Computed values

| Formula | Symmetry | Case | Theory | Remark | Result |
|---|---|---|---|---|---|
| tetragonal LaTaO₄ | I4₁/a | - | PBE0 | - | calculated lowest direct bandgap 7.299 eV |
| monoclinic CH₄ | C2/c | at 4 GPa | HSE06+D3 | - | calculated band gap 9.74 eV |
| trigonal Zr₃S₂Te₄ | P3m1 | - | rVV10 | - | electronic DOS in a window of about ±0.2 eV centered on the Fermi energy 0.255 states/eV per atom; GH 19.01 GPa; polycrystalline Young's modulus (Hill) 47.52 GPa; elastic stiffness constant C11 84.06 GPa; elastic stiffness constant C12 20.54 GPa; elastic stiffness constant C13 13.33 GPa |
| rhombohedral PbTi₂SnO₆ | R3m | - | MACE-MPA-0+D3(BJ) (machine-learned potential) | doubtful: the cells may differ in a second way, such as a distortion that only some of them made, so their differences needn't come from the stated change | lowest zone-center optical phonon frequency (negative if imaginary) 52.54 cm⁻¹ |
| tetragonal V₇Cr | I4/mmm | -1.5% (001) biaxial strain | PET-MAD-S 1.6 (machine-learned potential) | without LO-TO splitting | ω_max(Γ) 264 cm⁻¹ |
| orthorhombic MgScInZn | Pmmm | - | HSE06 | - | electronic DOS in a window of about ±0.2 eV centered on the Fermi energy 0.357 states/eV per atom; Fermi velocity averaged over the Fermi surface 8.145 10⁵ m/s |
| Sc2Hf2BiSb | I4mm | - | PBEsol | - | electronic DOS in a window of about ±0.2 eV centered on the Fermi energy 0.920 states/eV per atom |
| rhombohedral ordered Zr₀.₅Hf₀.₅N | R-3m | in the YHfN₂ lattice | PBEsol | - | c-axis resistivity scaling figure of merit (ρ0λ) 9.266 10⁻¹⁶ Ω m² |
| rhombohedral GaAl₆P₄As₃ | R3m | - | SevenNet-0 (machine-learned potential) | - | atomic volume 21.9 Å³/atom |
| monoclinic ordered Hf₀.₂₅Zr₀.₂₅Ti₀.₅NiGe | Pm | sheared by +2.25% between the [010] and [001] axes | PET-MAD-S 1.6 (machine-learned potential) | - | E_strained − E_unstrained 2.308 meV atom⁻¹; tangential stress 1.990 GPa |
| rhombohedral Zr₂BiSb | R3m | - | r2SCAN | without LO-TO splitting | ω_max(Γ) 212 cm⁻¹ |
| orthorhombic CdPb₂S₃ | Immm | - | HSE06 | - | calculated lowest direct bandgap 1.784 eV |
| monoclinic Ag₂HgSiS₂Se₂ | C2 | - | r2SCAN | - | atomic volume 23.9 Å³/atom |
| rhombohedral ordered In₀.₈Ga₀.₂P₀.₆Sb₀.₄ | R3m | at 8 GPa | PBEsol | without LO-TO splitting | ω_max(Γ) 361 cm⁻¹ |
| Sc3N2 | P-3m1 | +0.5% biaxial strain in the (0001) plane | HSE06 | without LO-TO splitting | ω_max(Γ) 546 cm⁻¹ |
| monoclinic In₃Ga₃Sb₂P₄ | Cm | - | HSE06 | - | calculated band gap 0.75 eV |
| tetragonal ZrTaRh₂ | P4/mmm | - | HISS | - | electronic DOS in a window of about ±0.2 eV centered on the Fermi energy 0.438 states/eV per atom; Fermi velocity averaged over the Fermi surface 4.335 10⁵ m/s |
| tetragonal ordered MgSe₀.₅Te₀.₅ | I-42d | +2.4% (001) biaxial strain | r2SCAN | - | a 6.359 Å; cell parameter along the c axis 11.95 Å; crystallographic density Dx 3.508 g/cm3; mean nearest-neighbor separation 2.653 Å; shortest bond length from Se to its first coordination sphere 2.603 Å; longest Se bond length in the first coordination shell 2.603 Å |
| Hg2Mg3S2Te3 | Imm2 | - | HISS | - | calculated band gap 1.44 eV |
| rhombohedral ordered InP₀.₆As₀.₂Sb₀.₂ | R3m | - | r2SCAN+D4 | - | atomic volume 27.8 Å³/atom |
| orthorhombic AlGaTe₃ | Cmc2₁ | - | HSE06+D3(BJ) | - | effective mass of electrons 0.38 m_e |
| trigonal Ta₃Nb₂CN₄ | P3m1 | - | SevenNet-l3i5 (machine-learned potential) | - | bulk modulus 333 GPa |
| rhombohedral BaAl₂PbO₆ | R-3 | - | MACE-MPA-0 (machine-learned potential) | - | atomic volume 15.4 Å³/atom |
| trigonal ReWS₃Se | P3m1 | - | r2SCAN+D3(BJ) | - | E_form -0.63 eV atom⁻¹ |
| rhombohedral RbNaCdSnCl₆ | R3 | - | PBEsol | - | directional harmonic mean hole mass ⟨1/mh*⟩⁻¹ 1.054 m_e; GH 8.43 GPa; polycrystalline Young's modulus (Hill) 22.88 GPa; elastic stiffness constant C11 41.35 GPa; elastic stiffness constant C12 22.99 GPa |
| orthorhombic HfNAt | Pmmn | - | PET-MAD-S 1.6+D3(BJ) (machine-learned potential) | - | atomic volume 24.5 Å³/atom |
| tetragonal Y₂PtZn | P4/mmm | - | r2SCAN | - | atomic volume 21.8 Å³/atom |
| monoclinic KMgCuS₂ | P2/c | - | PBEsol | without LO-TO splitting | ω_max(Γ) 420 cm⁻¹ |
| monoclinic AgInSeS | Pm | - | LAK | - | electronic DOS in a window of about ±0.4 eV centered on the Fermi energy 0.054 states/eV per atom |
| cubic Mg₃GeN | Pm-3m | - | PET-OMat-S (machine-learned potential) | - | E_form -0.46 eV atom⁻¹ |
| Ta₂GaC MAX phase | - | biaxially strained by +2.4% in the (0001) plane, cell otherwise fixed | AM05 | - | electronic DOS in a window of about ±0.2 eV centered on the Fermi energy 0.409 states/eV per atom; E_strained − E_unstrained 21.59 meV atom⁻¹; mean in-plane stress σ∥ (positive = tensile) 9.974 GPa |
| Cd2Be2SSe3 | Amm2 | - | PBEsol | - | shear sound speed (polycrystalline) 2.360 km/s; Debye temperature from elastic wave velocities 284.3 K |